Calculated properties

Crystal, Case, Method, Remark, Slope of the formation energy with tensile biaxial strain in the (001) plane (charge 0) [meV/%], Slope of the formation energy with tensile strain under uniaxial stress along [100] (charge 0) [meV/%]
ferroelectric orthorhombic HfO2, "complex of the O vacancy and an Al dopant on a Hf site, lowest-energy structure taken separately for each charge", HSE06, the supercell may bias an open shell's anisotropy; not checked against measurements, 78, 4